Computed values

DFT (PBEsol) predicts that a neutral Au-on-In antisite in tetragonal AlInAu₂Pd₂Ti₂ (P4̄m2) (32-atom host supercell) has a D(E) averaged from about 0.4 eV below to about 0.4 eV above EF of 0.633 states/eV per atom.
HSE06 hybrid DFT gives a neutral Rh-on-vanadium antisite in tetragonal Rh₅VSc₂B₂ (P4/mbm) (40-atom host supercell) a D(E) averaged from about 0.4 eV below to about 0.4 eV above EF of 0.254 states/eV per atom, a spin polarisation of the electronic states near the Fermi level of 16.43 %, a net spin magnetization integrated over the cell of 5.862 μ_B and a maximum site-projected spin moment of 1.718 μ_B.
PET-OMat-S (machine-learned potential) gives the (001) surface of NbNiSi (Pnma) (7.0 Å film) a γ_surf of 2.53 J m-2.
r2SCAN meta-GGA predicts that monoclinic Nb₄Se₃S₃ (Pm) has a ΔHf of -1.13 eV per atom.
HSE06+D3 gives triclinic PdSe₆I₂ (P1̄) a calculated direct gap Eg,dir of 1.640 eV.
PET-OMAD-S (machine-learned potential) predicts that tetragonal CuRh₄Zr₅ (P4/mmm) has a wavenumber of the lowest-lying optical phonon at the Brillouin zone centre (negative if imaginary) of 40.99 cm^-1.
SevenNet-l3i5 (machine-learned potential) gives a neutral K vacancy in KAuO2 (Cmcm) (48-atom cell, from the pure elements) an energy of formation of 3.19 eV.
DFT (PBEsol) predicts that a film with its surfaces parallel to the (100) planes of Al₂Au₂Zr (approx. thickness 8 Å, Sn instead of the outermost Al) has a mean nearest-neighbour distance of 2.622 angstrom, a thickness excluding van der Waals radii of 7.376 angstrom and a distance from a substituent to the closest unsubstituted atom of the slab of 2.725 angstrom.
rVV10 gives a neutral Pt-on-Te antisite (site 1 of 2) in Pt4SSe5Te2 (P1) (24-atom cell, from the pure elements) an energy of formation of 1.13 eV.
TM predicts that a (112̄0) slab of trigonal Ga₂BP₃ (P3m1) (5.4 Å thick film) has a work function of 5.20 eV.
HSE06 hybrid DFT predicts that the (110) surface of Ta4VMo (P4/mmm) (9.0 Å film) has a calculated band gap of 0.00 eV.
r2SCAN meta-GGA predicts that Bi on the Ge site (4-fold site) in orthorhombic In₄AuBa₂Ge₃ (C222) (site fraction 1/9) has a length of lattice vector a of 7.124 angstrom, a b of 7.140 angstrom, a unit-cell parameter c of 10.81 angstrom, a mean dopant–neighbour distance over the 4 closest atoms of 3.030 angstrom and a volume change per atom of 1.990 %.
r2SCAN+D4 predicts that a neutral As vacancy (site 1 of 2) in Ga2PAs (Pmc21) (32-atom cell) (remark: doubtful) has a net spin magnetization integrated over the cell of 0.333 μ_B and a maximum site-projected spin moment of 0.043 μ_B.
r2SCAN meta-GGA predicts that neutral C in an interstitial position in orthorhombic Ir₅CrMo₂ (Amm2) (32-atom host supercell) has a D(E) averaged from about 0.4 eV below to about 0.4 eV above EF of 0.638 states/eV per atom.
SCAN+rVV10 predicts that a neutral Ga vacancy (next to 3 As and 1 Sb) in Ga2B4As3Sb3 (P3m1) (36-atom cell, from the pure elements) (remark: doubtful: it includes the strain energy of another functional's geometry) has an energy of formation of 1.89 eV.
DFT (PBEsol) gives a neutral Rh-on-Zr antisite in trigonal RhZrAs (P31m) (relative to the pure elements, supercell of 27 atoms) an energy of formation of 2.60 eV.